## MoVP2 in Imm2
PBEsol results
energy of formation: -0.83 eV per atom

## AlInSc3N5 in Imm2
PBE results
theoretical band gap: 1.07 eV